First-principles data

Q: What does r2SCAN+rVV10 give for one Nb atom on free-standing monolayer graphene with a single-hexagon pore of six missing atoms (where it lands)?
A: The atoms-in-molecules (AIM) charge on Nb is 1.62 e and the nearest-neighbor Nb–C distance is 2.21 angstrom.

Q: What does r2SCAN+rVV10 give for one Nb atom on free-standing monolayer 1T-ZrS2 with one S vacancy in the upper face (where it lands from above)?
A: The atoms-in-molecules (AIM) charge on Nb is 0.57 e, the Hirshfeld-partitioned spin magnetization on Nb is 0.76 μB, the total magnetization is 1 μB, the nearest-neighbor Nb–S distance is 2.37 angstrom and the nearest-neighbor Nb–Zr distance is 2.96 angstrom.

Task: estimate the r2SCAN+rVV10 result for one niobium atom on an unsupported 1H-MoS2 monolayer with two neighbouring sulfur vacancies on the upper side (where it lands from above).
Answer: atoms-in-molecules (AIM) charge on Nb 0.97 e, Hirshfeld-partitioned spin magnetization on Nb 0.20 μB, total magnetization 1 μB, nearest-neighbor Nb–Mo distance 2.49 angstrom and nearest-neighbor Nb–S distance 2.56 angstrom